First-principles data

rev-vdW-DF2//r²SCAN+rVV10 run on clean molybdenum (110) surface, reaction [C5H14NSi]* + Hf(NMe2)4 → NMe2* + [C5H14NSi]Hf(NMe2)3* (Hf(NMe2)4 = tetrakis(dimethylamido)hafnium) at a full inhibitor layer of (dimethylamino)trimethylsilane (bound by SiMe3(NMe2) → SiC5H14N* + ½ H2; 2.0 per nm²), slab cell with a surface area of 1.54 nm² (remark: not checked against measurements) finished: energy of the transition state with respect to the separated reactants = 2.04 eV, E_TS − E_IS, with the adsorbed state as initial state (IS) = 2.54 eV, ΔE_r for forming the adsorbed products from the non-interacting reactants = 0.03 eV
DFT-r2SCAN run on 4H-carborundum [P6₃mc, #186], Hᵢ-Va(Si), 4H polytype, charge -2, C1 but nearly Cs symmetry, atom: the defect's H, with 1 C as neighbours finished: ω_E (stiffest axis, all other atoms clamped) = 2854 cm⁻¹, Einstein wavenumber along the intermediate principal axis (all other atoms fixed) = 986 cm⁻¹, Einstein wavenumber along the softest principal axis (all other atoms fixed) = 916 cm⁻¹
HSE06 (relaxed in HSE06) + transition-state theory with r²SCAN prefactors run on an O vacancy holding two H in amorphous InGaZnO4 (cooled at 3 K/ps), mean over sites (remark: a learned potential made the glass; not checked against measurements; in r2SCAN it would probably ionise first at some sites) finished: lg of the lowest-barrier 2 metal–H → metal–H + hydroxyl rate in s⁻¹, 0 charge state, 100 °C = -4.2, lg of the lowest-barrier 2 metal–H → metal–H + hydroxyl rate in s⁻¹, 0 charge state, 250 °C = 0.6, lg of the lowest-barrier 2 metal–H → metal–H + hydroxyl rate in s⁻¹, 0 charge state, 400 °C = 3.4
r²SCAN-D4//ωB97X-D3(BJ) run on gas-phase dissociative ionization e⁻ + GeMe3(OSiMe3) → GeMe3 + OSiMe3⁺ (rearranged) + 2 e⁻ (remark: not checked against measurements) finished: minimum energy thermochemically required for the reaction at 0 K = 10.68 eV